Computed values

- disordered RuO2 on Ru(0001) with an OH density of 3.8 nm⁻² (ruthenium native-oxide model), reaction Ru(EtCp)2 → C14H17Ru* + H* (by C-H scission; Ru(EtCp)2 = bis(ethylcyclopentadienyl)ruthenium) at a full inhibitor layer of acetic acid (bound by AcOH + OH* → C2H3O2* + H2O; 3.8 per nm²), less one molecule per cell,, simulation cell cross-section 1.57 nm²: r²SCAN+rVV10 (remark: not checked against measurements; one patch of a glass that a learned potential made; the reference layer relaxed to a lower form) reaction energy (from the separated reactants to the adsorbed products) -0.31 eV